VPbO₂ (No. 166), noncollinear tetrahedral spin configuration by DFT (PBEsol) -> DOS within ~0.4 eV of E_F 0.886 states/eV per atom, max. atomic spin moment m_s 1.270 μB
Cr₂Ru₅Rh₅ (No. 115) by rVV10 -> DOS within ~0.4 eV of E_F 1.193 states/eV per atom
HfTa₂AlC₄ (No. 1), ordered P1 structure with 50% unlike-atom pairs by DFT (PBEsol) -> DOS within ~0.4 eV of E_F 0.188 states/eV per atom, energy difference ΔE with respect to the C2/m ordered configuration -1.614 meV atom⁻¹
V₉Se₈ (No. 1) by OFR2 -> DOS within ~0.4 eV of E_F 0.646 states/eV per atom
Ti₃Mo₁₃ (No. 38) by HSE06 hybrid DFT -> DOS within ~0.4 eV of E_F 0.511 states/eV per atom
PuRu₂ (No. 194) by TASK (remark: doubtful) -> DOS within ~0.4 eV of E_F 1.632 states/eV per atom, spin polarization P close to the Fermi level 57.59 %, max. atomic spin moment m_s 5.341 μB
HfZr₇C₄P (No. 160) by MS-PBEl -> DOS within ~0.4 eV of E_F 0.384 states/eV per atom
TaSn₃SSe₇ (No. 156) by SCAN -> DOS within ~0.4 eV of E_F 0.206 states/eV per atom